Simulation summary

Crystal & Space group & Case & Functional & Result \\
\hline
ScHf3Co8 & R3m & (11-20) surface & r2SCAN meta-GGA & surface energy 2.53 J/m² \\
Li$_2$Cr$_2$P$_3$O$_{12}$ & #2 & - & r2SCAN+rVV10 & shear modulus 53 GPa; Young's modulus 135 GPa \\